Simulation summary

Ba3Rh2MnO9 (P63/mmc) | PBE+U | formation energy -2.20 eV per atom
ScGaN$_{2}$ (P2/m) | PBEsol | formation energy -1.10 eV per atom